{"compound": "Y₂VO₈As", "space_group": "#119", "method": "DFT (r2SCAN)", "rms displacement at 298 K (O, c) [Å]": 0.080, "rms displacement at 298 K (O, perpendicular to c) [Å]": 0.098}
{"compound": "schafarzikite-type ZnSb₂O₄", "system": "substitutional F on the O site, Wyckoff site 8h, x = 0.14, y = 0.4, z = 0, growth conditions giving the lowest defect formation energy", "method": "r2SCAN with HSE06 band edges", "formation energy with Fermi level in mid gap [eV]": -0.09}
{"compound": "Al₀.₉Ta₀.₁O₁.₆/InGaSb₂", "method": "DFT (r2SCAN)", "remark": "a learned potential made the glass; this method failed its lab check", "insulator density [g/cm³]": 3.754, "insulator's optical permittivity": 2.881}
{"compound": "Zn₂Pt", "space_group": "#71", "method": "DFT (r2SCAN)", "field gradient Vzz (Pt) [×10²¹ V/m²]": 12.6, "field gradient's asymmetry (Pt)": 0.93}